{"formula": "Pd4As", "sg": "P-421c", "xc": "r2SCAN", "net magnetic moment [μB/atom]": 0.0}
{"formula": "K2ZnGeS4", "sg": "P42/nnm", "xc": "r2SCAN+rVV10", "volume [Å³/atom]": 22}
{"formula": "monoclinic SnGeF4", "sg": "P2/c, No. 13", "xc": "HSE06", "theoretical least direct gap [eV]": 4.67}
{"formula": "BiSb2Te", "sg": "R-3m", "xc": "r2SCAN", "volume [Å³/atom]": 32}
{"formula": "trigonal TeS2", "sg": "P-3m1, No. 164", "xc": "r2SCAN", "volume [Å³/atom]": 26}
{"formula": "dolomite CaMg(CO3)2", "sg": "R-3, No. 148", "case": "temperature: 300", "xc": "Boltzmann equation in PET-MAD, on a structure that the potential relaxed and DFT didn't", "share of the lattice thermal conductivity that is tunnelling between modes at 300 K by the Boltzmann equation in a learned potential [%]": 6, "share of the heat-carrying phonons' scattering that is by four-phonon collisions at 300 K by the Boltzmann equation in a learned potential [%]": 14, "free path beyond which half of the heat is carried at 300 K by the Boltzmann equation in a learned potential [nm]": 16.7}
{"formula": "KCuZrTe3", "sg": "Cmcm", "xc": "r2SCAN+rVV10", "formation energy [eV/atom]": -0.9}
{"formula": "cubic CaIrAs", "sg": "P213, No. 198", "xc": "r2SCAN", "phonon-limited resistivity at 300 K along the best direction in r2SCAN [μΩ cm]": 43.83, "ratio of the highest to the lowest resistivity by direction in r2SCAN": 1, "phonon-limited resistivity at 77 K by Ziman's formula in r2SCAN [μΩ cm]": 8.27, "rise of the phonon-limited resistivity with temperature at 300 K in r2SCAN [% per K]": 0.354, "Drude lifetime of the electrons at 300 K in r2SCAN [fs]": 15.7, "plasma energy in r2SCAN [eV]": 2.67}